Computed values

Task: estimate the r2SCAN result for CaLaGa4 (Immm).
Answer: stiffness matrix element C$_{44}$ 41.7 GPa, stiffness matrix element C$_{55}$ 41.7 GPa and stiffness matrix element C$_{66}$ 57.8 GPa

Q: What does r2SCAN give for rhombohedral Cr$_2$InKO$_8$ (#148)?
A: The energy separation between the two highest valence bands is 0.00 eV.

Q: What does r2SCAN shifted to the HSE06 gap give for LiCmTiO4 (P4/nmm)?
A: The direct absorption onset at α = 1 μm⁻¹ is 3.71 eV, the calculated offset of the absorption onset above the band gap is 0.37 eV, the direct absorption onset at α = 10 μm⁻¹ is 4.94 eV, the linear absorption coefficient (direct transitions, 589 nm) is 0.00 per μm and the theoretical maximum power conversion efficiency of a 0.5 μm thick solar cell from direct absorption is 0.9 %.

Q: What does r2SCAN give for TaMnIrGa (F-43m)?
A: The magnetic moment is 0.00 μB per atom.